Simulation summary

Task: estimate the DFT (LDA) result for AlIn₃N₂P₂ in Imm2 (remark: doubtful: it includes the strain energy of another functional's geometry).
Answer: ΔE relative to the Amm2 configuration -0.453 meV/atom

Task: estimate the rev-vdW-DF2 result for GePt₂Si in Cm (remark: doubtful: it includes the strain energy of another functional's geometry).
Answer: formation energy -0.5 eV atom⁻¹